DFT results

formula & symmetry & method & average B nearest-neighbor distance [Å] & average Al nearest-neighbor distance [Å] \\
\hline
Ga$_2$AlB$_3$N$_2$As$_4$ & Cm, no. 8 & DFT-PBEsol & 1.707 & 2.293 \\